{"formula": "gamma-Si3N4", "case": "neutral Si vacancy (6-fold site), 28-atom supercell", "xc": "DFT-PBE", "mean outward relaxation of the nearest neighbours around the defect [Å]": 0.153, "maximum host-atom displacement [Å]": 0.200}
{"formula": "MoNbSSe3", "sg": "P3m1", "case": "neutral Mo antisite on the Nb site, 24-atom supercell", "xc": "rev-vdW-DF2", "mean outward relaxation of the nearest neighbours around the defect [Å]": -0.037, "maximum host-atom displacement [Å]": 0.062}
{"formula": "Ga2In2SbAs3", "sg": "R3m", "case": "neutral Ga antisite on the As site (next to 3 Ga and 1 In), 32-atom supercell", "xc": "DFT-r2SCAN", "mean outward relaxation of the nearest neighbours around the defect [Å]": -0.066, "maximum host-atom displacement [Å]": 0.125}
{"formula": "Si5C3", "sg": "P-43m", "case": "neutral Si vacancy (next to 4 Si), 32-atom supercell", "xc": "DFT-r2SCAN", "mean outward relaxation of the nearest neighbours around the defect [Å]": -0.115, "maximum host-atom displacement [Å]": 0.115}
{"formula": "Zn2Hg2CdTe5", "sg": "Cm", "case": "neutral Zn vacancy (site 1 of 2), 30-atom supercell", "xc": "DFT (LDA)", "mean outward relaxation of the nearest neighbours around the defect [Å]": -0.194, "maximum host-atom displacement [Å]": 0.254}
{"formula": "TaSi4C5", "sg": "P3m1", "case": "neutral Si antisite on the Ta site, 40-atom supercell", "xc": "DFT-PBEsol", "mean outward relaxation of the nearest neighbours around the defect [Å]": -0.151, "maximum host-atom displacement [Å]": 0.205}
{"formula": "Al4CuRu", "sg": "P4/mmm", "case": "neutral Ru vacancy, 24-atom supercell", "xc": "DFT-PBE", "mean outward relaxation of the nearest neighbours around the defect [Å]": -0.056, "maximum host-atom displacement [Å]": 0.061}
{"formula": "In2Sc3N5", "sg": "R-3m", "case": "neutral N vacancy (next to 6 Sc), 30-atom supercell", "xc": "DFT-PBEsol", "mean outward relaxation of the nearest neighbours around the defect [Å]": 0.100, "maximum host-atom displacement [Å]": 0.104}